DFT results

Calculations on C on O's site near the interface of amorphous SiO2 on amorphous InGaZnO4 (model 2) (1.9 Å into the amorphous InGaZnO4 from interface 1) with HISS (remark: one site in one model; shallow levels aren't counted; includes a wider rearrangement of the stack) yield an equilibrium charge state over the entire bandgap of amorphous InGaZnO4 of 6 e.

With TASK, we obtain for gallium substituting for aluminum near the interface of amorphous Al2O3 on amorphous InGaZnO4 (within a-Al2O3, 0.4 Å beyond interface 2, first shell of 4 O) (remark: one site in one model; shallow levels aren't counted) an equilibrium charge state over the entire bandgap of amorphous InGaZnO4 of 0.00 e.